Computed values

Formula & Space group & System & Theory & Remark & E_surf [J m⁻²] \\
\hline
Ti3Rh4Au & R-3m & (10-10) surface, 6.3 Å film & WC & doubtful: it includes the strain energy of another functional's geometry & 2.3 \\
(10-10) ordered Cd0.5Hg0.5S surface & R-3m & t_film = 5.9 Å & PBEsol+D3(BJ) & doubtful: it includes the strain energy of another functional's geometry & 0.5 \\
(10-10) Mg5Cu surface & P-62m & t_film = 9.2 Å & TM & doubtful: it includes the strain energy of another functional's geometry & 1.0 \\
(010) marcasite-type osmium ditelluride surface & - & t_film = 9.6 Å & N12 & - & 1.1 \\
(11-20) K3LaBr6 surface & R-3 & t_film = 16.5 Å & r2SCAN & - & 0.2 \\
(100) W3CrB4 surface & Imm2 & t_film = 4.6 Å & PBEsol & - & 4.0 \\
(10-11) CaMg6Zn6 surface & P6/mmm & t_film = 12.6 Å & optB88-vdW & doubtful: it includes the strain energy of another functional's geometry & 1.1 \\
(101) CaLaCo4Ge4 surface & P4/mmm & t_film = 7.4 Å & PET-OMat-S (machine-learned potential) & - & 1.3 \\
(100) TiGeO4 surface & C2/m & t_film = 9.3 Å & LDA & doubtful: it includes the strain energy of another functional's geometry & 1.5 \\
CdSeO4 & Pmn21 & (100) surface, 13.1 Å film & r2SCAN & - & 0.4 \\
TiTa2Ru4Al & R-3m & (11-20) surface, 8.7 Å film & r²SCAN+SOC & doubtful: it includes the strain energy of another functional's geometry & 2.6 \\
(10-11) Ba4Zn2In surface & R-3m & t_film = 14.6 Å & r²SCAN+SOC & - & 0.5 \\
HfZr3NbN5 & I4mm & (110) surface, 9.0 Å film & r2SCAN & doubtful: the cells may differ in a second way, such as a distortion that only some of them made, so their differences needn't come from the stated change & 1.5 \\
HfCo4As2 & P42/mnm & (100) surface, 3.5 Å film & HISS & doubtful: it includes the strain energy of another functional's geometry & 1.3 \\
(101) MoIr3Al2 surface & P4/mmm & t_film = 13.8 Å & MS-B86bl & doubtful: it includes the strain energy of another functional's geometry & 2.9 \\
(001) TaPt2 surface & Cmcm & t_film = 4.7 Å & HSE06 & doubtful: it includes the strain energy of another functional's geometry & 2.0 \\